bare TiN(100) versus amorphous SiO2 with 4.1 OH per nm², initial uptake of (1-ethyl-1,4-cyclohexadiene)(ethylbenzene)ruthenium with no inhibitor, precursor at 10 Pa by transition-state theory on optB88-vdW//r2SCAN+rVV10 (no better than guessing on published processes) (remark: r2SCAN+rVV10 missed its lab check on sticking probabilities; first steps on ideal surfaces, not a film's selectivity; one patch of a glass that a learned potential made; the limits are for a further step that takes 1 s or no time; the reference surface relaxed to a lower form; the slab has a lower form; this approach missed its lab check on selectivity; uptake on SiO2 is rough; uptake on TiN(100) may be too low) => lower limit of the base-10 logarithm of the rate of uptake on TiN(100) relative to that on SiO2 at 150 °C -4.9, lower limit of the base-10 logarithm of the rate of uptake on TiN(100) relative to that on SiO2 at 250 °C -5.7, lower limit of the base-10 logarithm of the rate of uptake on TiN(100) relative to that on SiO2 at 350 °C -5.6, upper bound of the log10 uptake-rate ratio of TiN(100) to SiO2 at 150 °C 0.9, upper bound of the log10 uptake-rate ratio of TiN(100) to SiO2 at 250 °C -1.1, upper bound of the log10 uptake-rate ratio of TiN(100) to SiO2 at 350 °C 0.3